Q: What does rev-vdW-DF2 give for the band of the Si-H stretch of SiH2 bonded to two Si (the lower in wavenumber of 2 such; one mode per cell) at the reacting site before the step Cl* + H* → HCl(g) (with both atoms from the first of two neighbouring top atoms that aren't dimerised (SiH-Cl and SiH-H); each site atom also has an outer H) on Si(001)-(2×1) slab with the remaining surface sites passivated by hydrogen (cell covering 2.4 square nanometres)?
A: The average bond length for the stretching mode is 1.504 Å.

Task: estimate the PBEsol result for the band of the antisymmetric Si-O stretch of O bonded to two Si (one mode per cell) at the reacting site after the step O-H* + SiPh(OMe)3 → O-SiPh(OMe)2* + MeOH on amorphous SiO₂ surface model (OH coverage = 4.1 nm⁻²) (cell covering 1.5 square nanometres) (remark: one small patch, and a learned potential made the glass; the product may have lower forms).
Answer: average bond length for the stretching mode 1.652 Å